SrLaCoO4 (space group No. 12), transition: Néel by r2SCAN+U fit to orders -> mean-field T_N from exchange constants fitted to magnetic orderings 108 K, Curie–Weiss temperature ΘCW from exchange parameters fitted to magnetic orderings -69 K, magnon bandwidth from energy mapping 17 meV, magnon velocity from energy mapping 12.0 km/s [experimental value: SrLaCoO4 (K2NiF4 type, I4/mmm): Curie-Weiss temperature -1400 K (powder, Curie-Weiss fit above 600 K, Faraday method)]
Mn2FeCl6 (space group P42/mnm), transition: Néel by r2SCAN+U fit to orders, mean field -> mean-field T_N from exchange constants fitted to magnetic orderings 122 K
Ca2MnFeO5 (space group Pnma) by r2SCAN+U+rVV10 fit to orders, mean field -> mean-field T_N from exchange constants fitted to magnetic orderings 605 K
Mn2CrCl6 (space group No. 58), transition: Néel by r2SCAN+U fit to orders -> mean-field T_N from exchange constants fitted to magnetic orderings 97 K, Curie–Weiss temperature ΘCW from exchange parameters fitted to magnetic orderings -86 K, magnon bandwidth from energy mapping 12 meV, magnon velocity from energy mapping 4.8 km/s
RbVCl3 (space group No. 194), transition: Néel by r2SCAN+U+rVV10 fit to orders -> mean-field T_N from exchange constants fitted to magnetic orderings 544 K, Curie–Weiss temperature ΘCW from exchange parameters fitted to magnetic orderings -582 K
BaCuFeS3 (space group No. 40), transition: Néel by r2SCAN fit to orders, mean field -> mean-field T_N from exchange constants fitted to magnetic orderings 1588 K
CaVHO2 (space group No. 123) by r2SCAN fit to orders, mean field -> mean-field T_N from exchange constants fitted to magnetic orderings 668 K
BaMnO2 (space group No. 15), transition: Néel by r2SCAN+U fit to orders -> mean-field T_N from exchange constants fitted to magnetic orderings 467 K, Curie–Weiss temperature ΘCW from exchange parameters fitted to magnetic orderings -537 K, magnon bandwidth from energy mapping 50 meV, magnon velocity from energy mapping 23.2 km/s
RbVF3 (space group No. 194), transition: Néel by r2SCAN+U fit to orders -> mean-field T_N from exchange constants fitted to magnetic orderings 384 K, Curie–Weiss temperature ΘCW from exchange parameters fitted to magnetic orderings -387 K, magnon bandwidth from energy mapping 53 meV, magnon velocity from energy mapping 20.0 km/s [experimental value: RbVF3 (cubic perovskite, Pm-3m): Curie-Weiss temperature -190 K (magnetic susceptibility)]
Ba3Tc2O7 (space group I4/mmm), transition: Néel by r2SCAN fit to orders, mean field -> mean-field T_N from exchange constants fitted to magnetic orderings 1312 K
CsAgMnO3 (space group No. 11), transition: Néel by r2SCAN+U fit to orders -> mean-field T_N from exchange constants fitted to magnetic orderings 274 K, Curie–Weiss temperature ΘCW from exchange parameters fitted to magnetic orderings -244 K, magnon bandwidth from energy mapping 50 meV, magnon velocity from energy mapping 18.9 km/s
Mg2MnAs2 (space group Ibam), transition: Néel by r2SCAN fit to orders, mean field -> mean-field T_N from exchange constants fitted to magnetic orderings 1849 K